DFT results

formula	case	functional	distance between Na and its nearest neighbor O in the +1 charge state [Å]	displacement of Na from the lattice site in charge state +1 [Å]
cubic SrTiO3	Na_{Ti} defect	HSE06	2.13	0.22